Simulation summary

Task: estimate the DFT-r2SCAN result for HgZnSeTe [No. 156].
Answer: lowest zone-center optical phonon frequency (negative if imaginary) 26.69 cm^-1

Task: estimate the rev-vdW-DF2 result for SnGeSe₂ [No. 26] (remark: doubtful: the k-points may have missed a band edge, or a crossing of bands).
Answer: electron effective mass 0.24 m0

Q: What does DFT-PBE give for NaCsClI [P4/mmm]?
A: The average volume per atom is 45.4 A^3/atom.

Task: estimate the rev-vdW-DF2 result for CuCrNI [No. 160] (at 1 GPa) (remark: not the ground state).
Answer: change in cell volume -2.127 %

Q: What does PET-MAD-S 1.6 (machine-learned potential) give for rock-salt SrS (uniaxially strained by +2% along [001])?
A: The lowest zone-center optical phonon frequency (negative if imaginary) is 160.6 cm^-1.

Q: What does DFT-PBE give for InSe [I4/mcm] (on the lattice of InTe)?
A: The theoretical energy band gap is 0.50 eV.
Experiment gives unstrained InSe (rhombohedral, R3m) a band gap of 1.32 eV (indirect).

Q: What does DFT-PBEsol give for ZrPb2O [Cmmm]?
A: The density of states N(E) averaged over approximately EF ± 0.2 eV is 0.624 states/eV per atom.

Q: What does DFT-PBE give for Sc₃V₃Bi₂ [No. 38] (at 0.5 GPa) (remark: doubtful)?
A: The cell length a is 4.876 Å, the lattice parameter b is 6.202 Å, the c is 10.52 Å, the D_calc is 7.369 g/cm³, the mean nearest-neighbour (NN) spacing is 2.761 Å and the min. Sc–1NN distance is 2.924 Å.